DFT results

We ran PBEsol on Pb3Nb2O8 (R-3m, No. 166) and found that its harmonic mean of the directional hole effective masses is 0.871 m₀. We ran HSE06 on ordered ZnS0.75Te0.25 (R3m, No. 160) (at 2 GPa) and found that its theoretical band gap is 1.21 eV. When GaAl3AsSb3 (P3m1, No. 156) (+1% biaxial strain in the (10-10) plane) is calculated with PBEsol, the volume per atom is 28.0 A^3/atom. We ran GW (G₀W₀@PBE) on fluorite-type PtSn2 (+1.5% biaxial strain in the (111) plane) and found that its density of electronic states g(E) within roughly 0.2 eV on either side of the Fermi level is 0.357 states/eV per atom and its Fermi-surface average of vF is 8.286 10⁵ m/s.